First-principles data

At the HSE06 level, an O vacancy near the interface of HfO2/SiO2 on Si(001) (0.9 Å into the amorphous HfO2 from interface 3, the second interface of SiO2 with HfO2, at a site bonded to 2 Hf + 1 Si) (remark: one site in one model; includes a wider rearrangement of the stack; its rebonding leaves an atom further out short of a bond; not converged with the cell's size; a lower structure may be missing; this method missed its lab check) shows a transition level above valence band of Si (+2/0) of 0.79 eV, a transition level below conduction band of Si (+2/0) of 0.34 eV, a transition level above valence band of amorphous HfO2 (+2/0) of 4.01 eV, a transition level below conduction band of amorphous HfO2 (+2/0) of 1.55 eV, a transition level above valence band of amorphous SiO2 (+2/0) of 4.64 eV and a transition level below conduction band of amorphous SiO2 (+2/0) of 2.83 eV.
According to HSE06, the hydrogen interstitial (H_i) in the vicinity of the Si(001)–SiO₂ interface (structural model 2) (7.0 Å into Si from interface 2, 2 Si bonds at q = +1, 1 Si bonds at q = -1) (remark: one site in one model; its depth differs with its charge; this method missed its lab check) has a transition level above valence band of Si (+1/-1) of 0.77 eV, a transition level below conduction band of Si (+1/-1) of 0.36 eV, a transition level above valence band of amorphous SiO2 (+1/-1) of 4.51 eV and a transition level below conduction band of amorphous SiO2 (+1/-1) of 2.96 eV.
At the r2SCAN level, interstitial C in the Si₄O₅N₂/Si(001) interface region (0.7 Å into the Si from interface 2, bonded to 1 H + 3 Si at charge +2, bonded to 3 Si at charge -2) (remark: one site in one model; one charge is only metastable; the defect moves or rebonds away from this site; the same calculation in HSE06 missed its lab check) shows a transition level above valence band of Si (+2/+1) of -1.22 eV.
At the TASK level, a complex of one nitrogen vacancy and 2 hydrogen atoms near the interface of Si₃N₄ on Si(001) (z = 0.3 Å into amorphous Si₃N₄, with z = 0 at interface 1) (remark: one site in one model; one charge is only metastable; the glass itself may hold the carrier; the passivant doesn't stay bonded at the defect; the same calculation in HSE06 missed its lab check) shows a transition level above valence band of Si (+3/+2) of -0.26 eV and a transition level above valence band of Si (+3/+1) of -0.99 eV.
At the TASK level, interstitial O near the interface of HfO2 on Si(001) (0.7 Å into the Si from interface 1, the upper (001) face of Si against HfO2, bonded to 2 Si at charge 0, bonded to 1 Hf + 2 Si at charge -2) (remark: one site in one model; one charge is only metastable; not converged with the cell's size; the same calculation in HSE06 missed its lab check) shows a transition level above valence band of Si (0/-1) of 2.40 eV.